First-principles data

Formula; Space group; Case; Theory; Result
monoclinic CaSrBa2Se4; No. 10; V_{Se}[0] (next to 3 Ba, 1 Ca and 2 Sr), 32-atom cell, μi = μi(pure element); SevenNet-l3i5 (machine-learned potential); defect formation enthalpy ΔHf 3.07 eV
tetragonal Ga2InPtLa; No. 129; V_{Pt}[0], 30-atom simulation cell; r2SCAN meta-GGA; near-Fermi-level density of states (DOS, window half-width ≈ 0.4 eV) 0.404 states/eV per atom
CaZn7O8; P3m1; -; DFT (PBEsol); "elastic constant C13 103.9 GPa; elastic constant C33 181.3 GPa; elastic constant C44 32.20 GPa; νH 0.381"
CaMg5Sn6; C2/m; (010) surface, 14.3 Å film; HSE06 hybrid DFT; near-Fermi-level density of states (DOS, window half-width ≈ 0.2 eV) 0.368 states/eV per atom